Crystal	System	Functional	Remark	Result
the aqueous cleavage of the Hf-N bond of HfF3-NHHf(OH)3 (a cluster model of the oxidised surface of a nitride of Hf) by HF	3 further explicit waters, etchant at 1 mol/L, a path on which the metal first binds the new group	ωB97M-V/SMD//B3LYP-D4	this method missed its lab check; includes the metal's uptake of water; the metal may hold too few waters; forms with a further bridge, which can be much lower, were left out	Gibbs energy of the reactant complex relative to the separated reactants (25 °C) -178.2 kJ/mol; Gibbs energy of the first transition state relative to the separated reactants (Hf-F forms, 25 °C) -147.6 kJ/mol; Gibbs energy of the intermediate relative to the separated reactants (with the bond whole and a new group other than water on the metal, 25 °C) -241.7 kJ/mol; Gibbs energy of the second transition state relative to the separated reactants (Hf-N breaks, 25 °C) -171.7 kJ/mol; Gibbs energy of the product complex relative to the separated reactants (25 °C) -279.6 kJ/mol
aqueous Ti(OH)3-OTi(OH)3 + F⁻ reaction (Ti–O cleavage, TiO2 cluster model)	1 M etchant, 2 more waters treated explicitly, bond from the metal to the incoming group forms first	LC-ωPBE-D3(BJ)/SMD//B3LYP-D4	this method missed its lab check; includes the metal's uptake of water; the metal may hold too few waters; forms with a further bridge, which can be much lower, were left out	Gibbs energy of the reactant complex relative to the separated reactants (25 °C) -5.5 kJ/mol; Gibbs energy of the first transition state relative to the separated reactants (Ti-F forms, 25 °C) 12.1 kJ/mol; Gibbs energy of the intermediate relative to the separated reactants (with the bond whole and a new group other than water on the metal, 25 °C) -27.1 kJ/mol; Gibbs energy of the second transition state relative to the separated reactants (Ti-O breaks, 25 °C) 13.8 kJ/mol; Gibbs energy of the product complex relative to the separated reactants (25 °C) 2.8 kJ/mol
the aqueous cleavage of the Ge-N bond of GeF3-NH2 (a cluster model of the oxidised surface of a nitride of Ge) by H2O2 (keeping its O-O bond)	3 further explicit waters, etchant at 1 mol/L, associative path	ωB97M-V/SMD//B3LYP-D4	this method missed its lab check	Gibbs energy of the reactant complex relative to the separated reactants (25 °C) 32.3 kJ/mol; Gibbs energy of the first intermediate relative to the separated reactants (adduct, 25 °C) 5.0 kJ/mol; Gibbs energy of the second transition state relative to the separated reactants (H transfer, 25 °C) 7.3 kJ/mol; Gibbs energy of the second intermediate relative to the separated reactants (adduct, 25 °C) -0.1 kJ/mol; Gibbs energy of the third intermediate relative to the separated reactants (adduct, 25 °C) -37.2 kJ/mol; Gibbs energy of the fourth transition state relative to the separated reactants (Ge-O forms, 25 °C) -28.4 kJ/mol
hydrolysis of the Si–Br bond in Si(SiH3)3–Br (a cluster model of halogen-etched silicon) in aqueous solution	no extra explicit H2O, [etchant] = 1 M, direct route, no adduct	PBE0-D3(BJ)/SMD//B3LYP-D4	this method missed its lab check	Gibbs energy of the reactant complex relative to the separated reactants (25 °C) 19.5 kJ/mol; Gibbs energy of the product complex relative to the separated reactants (25 °C) 45.3 kJ/mol
cleavage of the In-O bond of an In(OH)2(H2O)-OZn(OH)(H2O)2 model cluster (oxide of In, Ga, Zn or Sn, e.g. IGZO, ITO) by H3PO4 in water	1 M etchant, 3 more waters treated explicitly, bond from the metal to the incoming group forms first	ωB97M-V/SMD//B3LYP-D4	this method missed its lab check; includes the metal's uptake of water; the metal may hold too few waters; forms with a further bridge, which can be much lower, were left out	Gibbs energy of the reactant complex relative to the separated reactants (25 °C) -70.7 kJ/mol; Gibbs energy of the first transition state relative to the separated reactants (In-O forms, 25 °C) -56.6 kJ/mol; Gibbs energy of the intermediate relative to the separated reactants (with the bond whole and a new group other than water on the metal, 25 °C) -88.9 kJ/mol; Gibbs energy of the second transition state relative to the separated reactants (In-O breaks and H transfer, 25 °C) -55.8 kJ/mol; Gibbs energy of the product complex relative to the separated reactants (25 °C) -76.1 kJ/mol
Si–Ge bond oxidation reaction between Si(GeH3)2(OH)-GeH3 (cluster representation of SiGe) and the aqueous H2O2/HF system	stepwise oxidation mechanism, with 3 additional explicit waters, etchant as a preformed complex at 1 M	ωB97M-V/SMD//B3LYP-D4	this method missed its lab check	Gibbs energy of the reactant complex relative to the separated reactants (25 °C) 20.5 kJ/mol; Gibbs energy of the first transition state relative to the separated reactants (Si-O forms and 2 H transfers, 25 °C) 81.4 kJ/mol; Gibbs energy of the intermediate relative to the separated reactants (adduct, 25 °C) 38.7 kJ/mol; Gibbs energy of the product complex relative to the separated reactants (25 °C) -434.1 kJ/mol
aqueous Si(OH)2F-OSiH3 + F⁻ reaction (Si–O cleavage, SiO2 cluster model)	no further explicit waters, etchant at 1 mol/L, associative path	r2SCAN-D4/SMD//B3LYP-D4	this method missed its lab check; with so few waters the separated reactants lie too high, so the etchant seems too reactive	Gibbs energy of the reactant complex relative to the separated reactants (25 °C) -62.3 kJ/mol; Gibbs energy of the first transition state relative to the separated reactants (Si-F forms, 25 °C) -39.9 kJ/mol; Gibbs energy of the intermediate relative to the separated reactants (adduct, 25 °C) -87.3 kJ/mol; Gibbs energy of the second transition state relative to the separated reactants (Si-O breaks, 25 °C) -23.1 kJ/mol; Gibbs energy of the product complex relative to the separated reactants (25 °C) -55.1 kJ/mol
the aqueous cleavage of the Si-N bond of Si(OH)F2-NHSiH3 (a cluster model of silicon nitride) by HF with HCl	3 further explicit waters, etchant at 1 mol/L, its parts already together, associative path	ωB97M-V/C-PCM//B3LYP-D4	this method missed its lab check	Gibbs energy of the reactant complex relative to the separated reactants (25 °C) 25.7 kJ/mol; Gibbs energy of the first transition state relative to the separated reactants (Si-F forms and H transfer, 25 °C) 37.2 kJ/mol; Gibbs energy of the intermediate relative to the separated reactants (adduct, 25 °C) -20.8 kJ/mol; Gibbs energy of the product complex relative to the separated reactants (25 °C) -53.3 kJ/mol
OH⁻-induced rupture of the Si-O linkage in the SiH2(GeH3)-OH cluster (a model of SiGe) in aqueous solution	explicit solvation by 3 further H2O, 1 mol dm⁻³ etchant, by an associative mechanism	DLPNO-CCSD(T)/CBS//B3LYP-D4 plus ωB97M-V/SMD solvation	this method missed its lab check	Gibbs energy of the reactant complex relative to the separated reactants (25 °C) -16.2 kJ/mol; Gibbs energy of the first transition state relative to the separated reactants (Si-O forms, 25 °C) 49.3 kJ/mol; Gibbs energy of the intermediate relative to the separated reactants (adduct, 25 °C) 2.3 kJ/mol; Gibbs energy of the second transition state relative to the separated reactants (Si-O breaks and H transfer, 25 °C) 43.4 kJ/mol; Gibbs energy of the product complex relative to the separated reactants (25 °C) -17.0 kJ/mol
the aqueous cleavage of the Sc-O bond of Sc(OH)2(H2O)-OSc(OH)2(H2O) (a cluster model of Sc2O3) by HF2⁻	3 further explicit waters, etchant at 1 mol/L, a path on which the metal first binds the new group	ωB97M-V/C-PCM//B3LYP-D4	this method missed its lab check; includes the metal's uptake of water; the metal may hold too few waters; forms with a further bridge, which can be much lower, were left out	Gibbs energy of the reactant complex relative to the separated reactants (25 °C) -102.7 kJ/mol; Gibbs energy of the first transition state relative to the separated reactants (Sc-F forms, 25 °C) -76.9 kJ/mol; Gibbs energy of the third transition state relative to the separated reactants (Sc-O breaks, 25 °C) -122.1 kJ/mol
oxidation by aqueous H2O2 of the Si–Si bond in silicon modeled as a Si(SiH3)F2–SiH3 cluster	1 extra explicit H2O, etchant concentration 1 mol/L, multi-step oxidative route	PBE0-D3(BJ)/SMD//B3LYP-D4	this method missed its lab check	Gibbs energy of the reactant complex relative to the separated reactants (25 °C) 25.8 kJ/mol; Gibbs energy of the first transition state relative to the separated reactants (Si-O forms, 25 °C) 78.3 kJ/mol; Gibbs energy of the first intermediate relative to the separated reactants (adduct, 25 °C) 66.6 kJ/mol; Gibbs energy of the second transition state relative to the separated reactants (H transfer, 25 °C) 104.4 kJ/mol; Gibbs energy of the second intermediate relative to the separated reactants (adduct, 25 °C) 70.4 kJ/mol; Gibbs energy of the product complex relative to the separated reactants (25 °C) -501.3 kJ/mol
the aqueous cleavage of the Ga-O bond of Ga(OH)2(H2O)-OSn(OH)3 (a cluster model of an oxide of In, Ga, Zn or Sn, such as IGZO or ITO) by HF with H3O⁺	3 further explicit waters, etchant at 1 mol/L, its parts already together, a path on which the metal first binds the new group	PBE0-D3(BJ)/SMD//B3LYP-D4	this method missed its lab check; includes the metal's uptake of water; the metal may hold too few waters; forms with a further bridge, which can be much lower, were left out	Gibbs energy of the reactant complex relative to the separated reactants (25 °C) -83.0 kJ/mol; Gibbs energy of the first transition state relative to the separated reactants (Ga-F forms and 2 H transfers, 25 °C) -59.7 kJ/mol; Gibbs energy of the intermediate relative to the separated reactants (with the bond whole and a new group other than water on the metal, 25 °C) -106.8 kJ/mol; Gibbs energy of the second transition state relative to the separated reactants (Ga-O breaks and H transfer, 25 °C) -61.0 kJ/mol; Gibbs energy of the product complex relative to the separated reactants (25 °C) -91.3 kJ/mol
water-induced Ta–O bond scission in aqueous TaO(OH)2-OTaO(OH)2 (a molecular model of Ta2O5)	hydrolytic cleavage in neat water with 3 additional explicit waters	LC-ωPBE-D3(BJ)/SMD//B3LYP-D4	this method missed its lab check; includes the metal's uptake of water; the metal may hold too few waters; forms with a further bridge, which can be much lower, were left out	Gibbs energy of the reactant complex relative to the separated reactants (25 °C) -96.6 kJ/mol; Gibbs energy of the transition state relative to the separated reactants (Ta-O breaks and H transfer, 25 °C) -40.5 kJ/mol
Al–N oxidation by H2O2(aq) in AlN modeled as the AlCl2(H2O)-NH2 cluster	stepwise oxidative pathway, 1 M etchant, 3 added explicit waters	ωB97M-V/SMD//B3LYP-D4	this method missed its lab check; includes the metal's uptake of water; the metal may hold too few waters	Gibbs energy of the reactant complex relative to the separated reactants (25 °C) -5.3 kJ/mol; Gibbs energy of the first transition state relative to the separated reactants (Al-O forms and H transfer, 25 °C) 50.8 kJ/mol; Gibbs energy of the intermediate relative to the separated reactants (with the bond whole and a new group other than water on the metal, 25 °C) -1.1 kJ/mol; Gibbs energy of the product complex relative to the separated reactants (25 °C) -96.8 kJ/mol
strained SiO2 cluster model Si(OH)2O(SiH2O)2 (ring), Si-O bond of Si(OH)2-O, aqueous cleavage by HF with H3PO4	3 extra explicit H2O, [preassociated etchant] = 1 M, associative mechanism	ωB97M-V/C-PCM//B3LYP-D4	this method missed its lab check	Gibbs energy of the reactant complex relative to the separated reactants (25 °C) 35.6 kJ/mol; Gibbs energy of the first transition state relative to the separated reactants (Si-F forms, 25 °C) 60.6 kJ/mol; Gibbs energy of the intermediate relative to the separated reactants (adduct, 25 °C) 40.8 kJ/mol; Gibbs energy of the second transition state relative to the separated reactants (Si-O breaks and H transfer, 25 °C) 48.6 kJ/mol; Gibbs energy of the product complex relative to the separated reactants (25 °C) -6.9 kJ/mol
reaction of H2O2 with ZrF3–OZr(OH)3 (model compound for ZrO2) in water that cleaves the Zr–O linkage but not the reagent's O–O bond	1 M etchant, 3 more waters treated explicitly, bond from the metal to the incoming group forms first	ωB97M-V/C-PCM//B3LYP-D4	this method missed its lab check; includes the metal's uptake of water; the metal may hold too few waters; forms with a further bridge, which can be much lower, were left out	Gibbs energy of the reactant complex relative to the separated reactants (25 °C) -123.1 kJ/mol; Gibbs energy of the first transition state relative to the separated reactants (Zr-O forms, 25 °C) -91.9 kJ/mol; Gibbs energy of the first intermediate relative to the separated reactants (with the bond whole and a new group other than water on the metal, 25 °C) -144.1 kJ/mol; Gibbs energy of the second transition state relative to the separated reactants (H transfer, 25 °C) -143.7 kJ/mol; Gibbs energy of the second intermediate relative to the separated reactants (with the bond whole and a new group other than water on the metal, 25 °C) -170.6 kJ/mol
hydrolysis of the Si-H bond of SiH(GeH3)(OH)-H (SiGe cluster model) in water	in neat water with 3 additional explicit waters, associative route	PBE0-D3(BJ)/SMD//B3LYP-D4	this method missed its lab check	Gibbs energy of the reactant complex relative to the separated reactants (25 °C) 10.6 kJ/mol; Gibbs energy of the first transition state relative to the separated reactants (Si-O forms and 2 H transfers, 25 °C) 78.6 kJ/mol; Gibbs energy of the intermediate relative to the separated reactants (adduct, 25 °C) 78.2 kJ/mol; Gibbs energy of the second transition state relative to the separated reactants (Si-H breaks and H transfer, 25 °C) 93.8 kJ/mol; Gibbs energy of the product complex relative to the separated reactants (25 °C) -63.9 kJ/mol
H3O⁺-assisted cleavage of the Si–N bond of Si(NH2)3-NHSiH3 (a Si3N4 model cluster) by H3PO4 in water	3 extra explicit H2O, [preassociated etchant] = 1 M, associative mechanism	ωB97M-V/SMD//B3LYP-D4	this method missed its lab check	Gibbs energy of the reactant complex relative to the separated reactants (25 °C) -36.0 kJ/mol; Gibbs energy of the first transition state relative to the separated reactants (Si-O forms, 25 °C) -23.6 kJ/mol; Gibbs energy of the second transition state relative to the separated reactants (H transfer, 25 °C) -78.8 kJ/mol; Gibbs energy of the third transition state relative to the separated reactants (Si-O forms, 25 °C) -71.1 kJ/mol
HF-mediated Si–O bond scission in the SiO2 model cluster Si(OH)2F-OSi(OH)3 in water	no further explicit waters, etchant at 1 mol/L, associative path	ωB97M-V/SMD//B3LYP-D4	this method missed its lab check	Gibbs energy of the reactant complex relative to the separated reactants (25 °C) 4.2 kJ/mol; Gibbs energy of the first transition state relative to the separated reactants (Si-F forms and H transfer, 25 °C) 90.9 kJ/mol; Gibbs energy of the intermediate relative to the separated reactants (adduct, 25 °C) 0.1 kJ/mol; Gibbs energy of the second transition state relative to the separated reactants (Si-O breaks and H transfer, 25 °C) 95.1 kJ/mol; Gibbs energy of the product complex relative to the separated reactants (25 °C) -6.9 kJ/mol
the aqueous cleavage of the Si-Si bond of SiH3-SiH3 (a cluster model of silicon) by HF2⁻	no further explicit waters, etchant at 1 mol/L, associative path	r2SCAN-D4/SMD//B3LYP-D4	this method missed its lab check; with so few waters the separated reactants lie too high, so the etchant seems too reactive	Gibbs energy of the reactant complex relative to the separated reactants (25 °C) 22.7 kJ/mol; Gibbs energy of the first transition state relative to the separated reactants (Si-F forms, 25 °C) 69.3 kJ/mol; Gibbs energy of the intermediate relative to the separated reactants (adduct, 25 °C) 43.6 kJ/mol; Gibbs energy of the second transition state relative to the separated reactants (Si-Si breaks and H transfer, 25 °C) 72.3 kJ/mol; Gibbs energy of the product complex relative to the separated reactants (25 °C) -80.0 kJ/mol
cleavage of the Si–C bond in SiF3-CH2CH2SiH3 (model cluster for SiC or SiCO) by aqueous HF2⁻	explicit solvation by 3 further H2O, 1 mol dm⁻³ etchant, by an associative mechanism	PBE0-D3(BJ)/SMD//B3LYP-D4	this method missed its lab check	Gibbs energy of the reactant complex relative to the separated reactants (25 °C) 36.8 kJ/mol; Gibbs energy of the first transition state relative to the separated reactants (Si-F forms, 25 °C) 38.1 kJ/mol; Gibbs energy of the first intermediate relative to the separated reactants (adduct, 25 °C) 8.3 kJ/mol; Gibbs energy of the second transition state relative to the separated reactants (Si-F forms and H transfer, 25 °C) 46.4 kJ/mol; Gibbs energy of the second intermediate relative to the separated reactants (adduct, 25 °C) 40.0 kJ/mol; Gibbs energy of the third transition state relative to the separated reactants (Si-C breaks and H transfer, 25 °C) 115.5 kJ/mol
Si-H bond oxidation by H2O2 in aqueous solution (Si cluster model SiH(SiH3)F-H)	stepwise oxidative pathway, 1 M etchant, 3 added explicit waters	r2SCAN-D4/SMD//B3LYP-D4	this method missed its lab check	Gibbs energy of the reactant complex relative to the separated reactants (25 °C) 22.7 kJ/mol; Gibbs energy of the intermediate relative to the separated reactants (adduct, 25 °C) 35.6 kJ/mol; Gibbs energy of the second transition state relative to the separated reactants (H-O forms, Si-H breaks, O-O breaks and H transfer, 25 °C) 51.3 kJ/mol; Gibbs energy of the product complex relative to the separated reactants (25 °C) -424.2 kJ/mol
breaking of the W-O bond in a cluster model of WO3, WO2(OH)-OWO2OH, on reaction with HF2⁻ in the aqueous phase	1 M etchant, 4 more waters treated explicitly, bond from the metal to the incoming group forms first	r2SCAN-D4/SMD//B3LYP-D4	this method missed its lab check; includes the metal's uptake of water; the metal may hold too few waters; forms with a further bridge, which can be much lower, were left out	Gibbs energy of the reactant complex relative to the separated reactants (25 °C) -70.0 kJ/mol; Gibbs energy of the first transition state relative to the separated reactants (W-F forms and H transfer, 25 °C) -56.0 kJ/mol; Gibbs energy of the first intermediate relative to the separated reactants (with the bond whole and a new group other than water on the metal, 25 °C) -92.1 kJ/mol; Gibbs energy of the second transition state relative to the separated reactants (W-F forms, 25 °C) -72.5 kJ/mol; Gibbs energy of the second intermediate relative to the separated reactants (with the bond whole and a new group other than water on the metal, 25 °C) -114.0 kJ/mol; Gibbs energy of the third transition state relative to the separated reactants (H transfer, 25 °C) -72.1 kJ/mol
aqueous cleavage of the Si-O bond of Si(CH=CH2)(CH3)2-OSiH3 (a cluster model of a silylated oxide or low-k film) by F⁻	explicit solvation by 3 further H2O, 1 mol dm⁻³ etchant, by an associative mechanism	ωB97M-V/C-PCM//B3LYP-D4	this method missed its lab check	Gibbs energy of the reactant complex relative to the separated reactants (25 °C) 43.3 kJ/mol; Gibbs energy of the first transition state relative to the separated reactants (Si-F forms, 25 °C) 83.6 kJ/mol; Gibbs energy of the intermediate relative to the separated reactants (adduct, 25 °C) 67.0 kJ/mol; Gibbs energy of the second transition state relative to the separated reactants (Si-O breaks, 25 °C) 73.0 kJ/mol; Gibbs energy of the product complex relative to the separated reactants (25 °C) 62.1 kJ/mol
the aqueous cleavage of the Si-Si bond of SiH(SiH3)2-SiH3 (a cluster model of silicon) by OH⁻	1 further explicit water, etchant at 1 mol/L, associative path	PBE0-D3(BJ)/SMD//B3LYP-D4	this method missed its lab check; with so few waters the separated reactants lie too high, so the etchant seems too reactive	Gibbs energy of the reactant complex relative to the separated reactants (25 °C) 28.7 kJ/mol; Gibbs energy of the first transition state relative to the separated reactants (Si-O forms, 25 °C) 38.6 kJ/mol; Gibbs energy of the first intermediate relative to the separated reactants (adduct, 25 °C) 10.7 kJ/mol; Gibbs energy of the second transition state relative to the separated reactants (Si-Si breaks, 25 °C) 26.0 kJ/mol; Gibbs energy of the second intermediate relative to the separated reactants (with the bond broken and a new group on the center, 25 °C) 22.8 kJ/mol; Gibbs energy of the third transition state relative to the separated reactants (H transfer, 25 °C) 22.2 kJ/mol
Si–N bond cleavage by aqueous OH⁻ in the silicon nitride cluster model SiF3-N(SiH3)2	explicit solvation by 2 further H2O, 1 mol dm⁻³ etchant, by an associative mechanism	LC-ωPBE-D3(BJ)/SMD//B3LYP-D4	this method missed its lab check	Gibbs energy of the reactant complex relative to the separated reactants (25 °C) 37.3 kJ/mol; Gibbs energy of the intermediate relative to the separated reactants (adduct, 25 °C) -86.3 kJ/mol; Gibbs energy of the second transition state relative to the separated reactants (Si-N breaks and 2 H transfers, 25 °C) -11.3 kJ/mol; Gibbs energy of the product complex relative to the separated reactants (25 °C) -103.2 kJ/mol
Ge–Si bond-breaking reaction in the etching of SiGe by aqueous OH⁻ with N(CH3)4⁺, modeled by the Ge(SiH3)2(OH)-SiH3 cluster	3 extra explicit H2O, [preassociated etchant] = 1 M, associative mechanism	ωB97M-V/C-PCM//B3LYP-D4	this method missed its lab check	Gibbs energy of the reactant complex relative to the separated reactants (25 °C) 6.5 kJ/mol; Gibbs energy of the first transition state relative to the separated reactants (Ge-O forms and H transfer, 25 °C) 28.8 kJ/mol; Gibbs energy of the first intermediate relative to the separated reactants (adduct, 25 °C) 17.1 kJ/mol; Gibbs energy of the second intermediate relative to the separated reactants (with the bond broken and a new group on the center, 25 °C) 58.4 kJ/mol; Gibbs energy of the third transition state relative to the separated reactants (H transfer, 25 °C) 82.1 kJ/mol; Gibbs energy of the product complex relative to the separated reactants (25 °C) -6.8 kJ/mol
breaking of the Si-O bond in a cluster model of SiO2, Si(OSiH3)F2-OSiH3, on reaction with HF2⁻ in the aqueous phase	explicit solvation by 6 further H2O, 1 mol dm⁻³ etchant, by an associative mechanism	ωB97M-V/SMD//B3LYP-D4	this method missed its lab check	Gibbs energy of the reactant complex relative to the separated reactants (25 °C) 29.5 kJ/mol; Gibbs energy of the first transition state relative to the separated reactants (Si-F forms, 25 °C) 30.0 kJ/mol; Gibbs energy of the first intermediate relative to the separated reactants (adduct, 25 °C) 2.6 kJ/mol; Gibbs energy of the second transition state relative to the separated reactants (Si-F forms and H transfer, 25 °C) 30.8 kJ/mol; Gibbs energy of the second intermediate relative to the separated reactants (adduct, 25 °C) 1.6 kJ/mol; Gibbs energy of the third intermediate relative to the separated reactants (adduct, 25 °C) -7.0 kJ/mol
the aqueous cleavage of the Si-N bond of Si(OH)2F-NHSiH3 (a cluster model of silicon nitride) by water (helped by NH3)	3 further explicit waters, etchant at 1 mol/L, associative path	LC-ωPBE-D3(BJ)/SMD//B3LYP-D4	this method missed its lab check	Gibbs energy of the reactant complex relative to the separated reactants (25 °C) 5.3 kJ/mol; Gibbs energy of the first transition state relative to the separated reactants (Si-O forms and H transfer, 25 °C) 40.9 kJ/mol; Gibbs energy of the first intermediate relative to the separated reactants (adduct, 25 °C) 10.0 kJ/mol; Gibbs energy of the second transition state relative to the separated reactants (H transfer, 25 °C) 19.8 kJ/mol; Gibbs energy of the second intermediate relative to the separated reactants (adduct, 25 °C) 5.3 kJ/mol; Gibbs energy of the third transition state relative to the separated reactants (Si-N breaks, 25 °C) 15.0 kJ/mol
aqueous cleavage of the In-O bond of In(OH)2(H2O)-OGa(OH)2(H2O) (a cluster model of an oxide of In, Ga, Zn or Sn, such as IGZO or ITO) by F⁻	1 M etchant, 3 more waters treated explicitly, bond from the metal to the incoming group forms first	ωB97M-V/SMD//B3LYP-D4	this method missed its lab check; includes the metal's uptake of water; the metal may hold too few waters; forms with a further bridge, which can be much lower, were left out	Gibbs energy of the reactant complex relative to the separated reactants (25 °C) -33.6 kJ/mol; Gibbs energy of the first transition state relative to the separated reactants (In-F forms, 25 °C) -8.4 kJ/mol; Gibbs energy of the product complex relative to the separated reactants (25 °C) -27.7 kJ/mol
rupture of the Si–N bond of Si(NH2)(OH)2-NH2 (a molecular model of silicon nitride) by the OH⁻ anion together with the N(CH3)4⁺ cation in water	3 extra explicit H2O, [preassociated etchant] = 1 M, associative mechanism	r2SCAN-D4/SMD//B3LYP-D4	this method missed its lab check	Gibbs energy of the reactant complex relative to the separated reactants (25 °C) -11.9 kJ/mol; Gibbs energy of the first transition state relative to the separated reactants (Si-O forms and H transfer, 25 °C) 47.4 kJ/mol; Gibbs energy of the first intermediate relative to the separated reactants (adduct, 25 °C) 17.0 kJ/mol; Gibbs energy of the second transition state relative to the separated reactants (H transfer, 25 °C) 27.7 kJ/mol; Gibbs energy of the second intermediate relative to the separated reactants (adduct, 25 °C) -3.9 kJ/mol; Gibbs energy of the third intermediate relative to the separated reactants (adduct, 25 °C) -1.6 kJ/mol
H3PO4-mediated Si–O bond scission in the SiO2 model cluster Si(OH)2F-OSiH3 in water	explicit solvation by 6 further H2O, 1 mol dm⁻³ etchant, by an associative mechanism	PBE0-D3(BJ)/SMD//B3LYP-D4	this method missed its lab check	Gibbs energy of the reactant complex relative to the separated reactants (25 °C) 16.9 kJ/mol; Gibbs energy of the first transition state relative to the separated reactants (Si-O forms, 25 °C) 43.8 kJ/mol; Gibbs energy of the first intermediate relative to the separated reactants (adduct, 25 °C) 34.9 kJ/mol; Gibbs energy of the second transition state relative to the separated reactants (H transfer, 25 °C) 54.5 kJ/mol; Gibbs energy of the second intermediate relative to the separated reactants (adduct, 25 °C) 52.0 kJ/mol; Gibbs energy of the third transition state relative to the separated reactants (Si-O breaks, 25 °C) 60.8 kJ/mol